Computed values

crystal  symmetry  functional  remark  formation energy from the elements [eV atom⁻¹]
InGaS3  C2/m  r2SCAN+D4  doubtful: it includes the strain energy of another functional's geometry  -0.73